- aqueous SiF3-OSi(OH)3 + HF reaction (Si–O cleavage, SiO2 cluster model), 6 additional explicit water molecules, 1 M etchant, associative mechanism: LC-ωPBE-D3(BJ)/SMD//B3LYP-D4 (remark: this method missed its lab check) complexation free energy at 25 °C (reactant complex minus separated reactants) 17.3 kJ mol⁻¹, Gibbs free energy of the first transition state (Si-F bond formation and H transfer) relative to the separated reactants at 25 °C 29.7 kJ mol⁻¹, Gibbs free energy of the first intermediate (adduct) relative to the separated reactants at 25 °C -13.2 kJ mol⁻¹, relative free energy of TS2 at 25 °C (Si-O bond formation, separated reactants taken as zero) 11.2 kJ mol⁻¹, second-intermediate free energy referenced to the free reactants (adduct, 25 °C) -8.5 kJ mol⁻¹, TS3 free energy referenced to the free reactants (H transfer, 25 °C) -8.3 kJ mol⁻¹
- protonolysis reaction Pt(NH2)2F4(g) + NH3(g) → Pt(NH2)3F3(g) + HF(g): ωB97X-D3(BJ) (remark: spin-contaminated; a species has a lower, rearranged form) first reactant's reacting Pt–F bond length 1.93 Å, Mayer bond order (MBO) of the reactive Pt–F bond in the first reactant 0.70, Hirshfeld charge q_Pt in reactant 1 0.76 e
- β-Si3N4(0001) surface with 6.0 NH2/nm² and 6.0 NH/nm², reaction N-TaCl4* + N2H4 → N-TaCl3(NHNH2)* + HCl (co-reactant's ligand exchange; following N-H* + TaCl5 → N-TaCl4* + HCl; the grafted Ta is bonded to one N of the surface; one surface proton has also moved), periodic cell with a 1.50 nm² cross section: transition-state theory on HSE06-D3(BJ)//r²SCAN+rVV10 with a ωB97M-V cluster correction (remark: r2SCAN+rVV10 missed its lab check on barriers; a higher saddle may lie on the way; other bonds change too; the products lie above the transition state) log10 of the first-order rate constant in s⁻¹ for barrier crossing from the adsorbed state at 400 °C 0.9
- SiHCl3(ad) → SiHCl2(ad) + Cl(ad) on NiSi(111) (Ni/Si-terminated) with dmap precoverage 1.9 nm⁻², 1.54 nm² cell, dmap: 1-dimethylamino-2-propoxide: harmonic transition-state theory on r²SCAN+rVV10//rev-vdW-DF2 (remark: the same calculation in rev-vdW-DF2 missed its lab check on clean surfaces' barriers; the layer has a lower arrangement that the search missed; the saddle is mainly another motion than the bond's breaking) log10(k1/s⁻¹), forward step, T = 200 °C 6.8, log10(k1/s⁻¹), forward step, T = 300 °C 7.6, log10(k1/s⁻¹), forward step, T = 400 °C 8.2, base-10 logarithm of the per-site reverse rate constant in s⁻¹ at 300 °C and unit coverages -7.3